Simulation summary

PBEsol (partly with r²SCAN force constants) + T-matrix and Boltzmann transport predicts that a Li atom occupying a Ga lattice site in zinc-blende GaAs (space group No. 216) (defects of charge -2 at 1 × 10²⁰ cm⁻³, no scattering by free electrons or holes) (remark: the same calculation in r2SCAN missed its lab check on dopants that give free carriers; the defect's scattering is probably a little low; the change in the bonds probably reaches beyond the atoms calculated; from a small supercell, whose images affect the defect strongly) has a κL (300 K, boundary MFP 20 nm) of 4.65 W/m-K, a κL (300 K, boundary MFP 100 nm) of 8.26 W/m-K and a κL (300 K, boundary MFP 1000 nm) of 13.4 W/m-K.
HSE06 (partly with r²SCAN force constants) + T-matrix and Boltzmann transport predicts that an Y atom occupying a Ga lattice site in hexagonal GaN (isotropic average, with 1e20 neutral defects per cm³) (remark: the same calculation in r2SCAN missed its lab check; from a small supercell, whose images affect the defect strongly) has a phonon thermal conductivity at room temperature with the defect's mass mismatch but unchanged force constants of 215 W/m-K and a κL (300 K, defect IFC perturbation only) of 134 W/m-K.
r²SCAN + T-matrix and Boltzmann transport predicts that a B interstitial defect in 4H-SiC (polytype 4H, defect charge +1, defect conc. 1E20/cm3, excl. free-carrier scattering, directional avg.) (remark: this method missed its lab check on dopants that give free carriers; the defect's scattering is probably a little low) has a κL (300 K, massless defect, IFC perturbation only) of 276 W/m-K.
PBEsol (partly with r²SCAN force constants) + T-matrix and Boltzmann transport predicts that Fe on Al's site in wurtzite AlN (space group P63mc) (neutral, 5 unpaired electrons, 1e20 defects/cm³, averaged over directions) (remark: the same calculation in r2SCAN missed its lab check; leaves out scattering by the defect's spin or reorientation) has a κL (300 K, boundary MFP 20 nm) of 29.4 W/m-K, a κL (300 K, boundary MFP 100 nm) of 63.2 W/m-K and a κL (300 K, boundary MFP 1000 nm) of 112 W/m-K.
r²SCAN + T-matrix and Boltzmann transport gives Sn on Zr's site in monoclinic ZrO2 (space group P21/c) (neutral, 1e20 defects/cm³, axes a < b < c) (remark: this method missed its lab check; the host's anharmonic force constants fit less well than usual) a κph (∥ a, 300 K) of 9.65 W/m-K, a κph (∥ b, T = 300 K) of 11.2 W/m-K and a lattice thermal conductivity perpendicular to the ab plane at room temperature of 8.65 W/m-K.
r²SCAN + T-matrix and Boltzmann transport predicts that an Au atom occupying an In lattice site in zinc-blende InP (space group No. 216) (neutral defect with 2 unpaired electrons) (remark: this method missed its lab check; leaves out scattering by the defect's spin or reorientation; rough, as it's largely extrapolated to long waves; sensitive to a small gap between the defect's levels) has a κ_lat(300 K) at a defect concentration of 1×10²¹ cm⁻³ of 3.48 W/m-K.
r²SCAN + T-matrix and Boltzmann transport gives a C atom occupying a Mg lattice site in rock-salt MgO (net charge -2, 2 unpaired e⁻, C relaxes off-site to a V-C_i-like complex, 1E20 defects/cc, no scattering by free electrons or holes) (remark: this method missed its lab check on dopants that give free carriers; the defect's scattering is probably a little low; leaves out scattering by the defect's spin or reorientation) a κL (300 K, boundary MFP 20 nm) of 14.0 W/m-K, a κL (300 K, boundary MFP 100 nm) of 19.8 W/m-K and a κL (300 K, boundary MFP 1000 nm) of 25.2 W/m-K.
PBEsol (partly with r²SCAN force constants) + T-matrix and Boltzmann transport predicts that a Ca atom occupying an In lattice site in bixbyite In2O3 (In(C2) site, q = -1, without phonon-carrier scattering, n_def = 1e20 cm⁻³) (remark: the same calculation in r2SCAN missed its lab check on dopants that give free carriers) has a phonon thermal conductivity at room temperature with the defect's mass mismatch but unchanged force constants of 12.4 W/m-K.